compound; space group; case; theory; remark; result
RbTaF3; Pm-3m; -; HSE; doubtful: the cells may be in different spin or electronic states, so their differences needn't come from the stated change; highest zone-centre vibration of the computed cell 432.4 cm⁻¹
SnZr2S2Se4; P3m1; with the lattice vectors of Zr2TiS2Se4; r²SCAN+D3(BJ); -; lowest optical phonon at the zone centre (negative if imaginary) 25.36 cm⁻¹
Ta3In; P4/mmm; -; PET-OMAD-S (machine-learned potential); without LO-TO splitting; highest zone-center phonon 187 cm⁻¹
ZnMg3Cd2Te6; P1; -; SevenNet-0 (machine-learned potential); -; bulk modulus 36 GPa
Ag3BiS4; I-42m; -; HSE; -; volume 25.3 Å³ per atom
PbNa2I4; Cmmm; (001) biaxial strain, ε = -1.2%; GGA-PBEsol; without LO-TO splitting; highest zone-center phonon 157 cm⁻¹
V3ScO4Cl4; Fmm2; -; r²SCAN+D3(BJ); -; "largest spin moment on one atom 1.648 μB; energy of mixing from ScOCl and VOCl in the Pmmn structure 5.949 meV/atom"
BaCd2AgZn; I4mm; -; HSE; -; density of states within about 0.2 eV of the Fermi level 0.556 states/eV per atom
ordered AgAlSe1.5Te0.5; C2; (001) biaxial strain, ε = -2%; GGA-PBEsol; -; lowest optical phonon at the zone centre (negative if imaginary) 17.31 cm⁻¹
Zn2SnS4; I-4; -; LDA; -; "elastic constant C13 35.65 GPa; elastic constant C33 72.57 GPa; elastic constant C44 38.09 GPa; Poisson's ratio (Hill average) 0.256; longitudinal speed of sound in a polycrystal 4.539 km/s; transverse speed of sound in a polycrystal 2.598 km/s"
RhFeSi2; P4/mmm; -; mBEEF; -; formation energy -0.46 eV per atom
AuPt2Mg3; P4/mmm; (110) biaxial strain, ε = -0.75%; GGA-PBEsol; -; "density of states within about 0.2 eV of the Fermi level 0.240 states/eV per atom; energy relative to the unstrained cell 1.098 meV/atom; mean in-plane stress, positive in tension -1.448 GPa"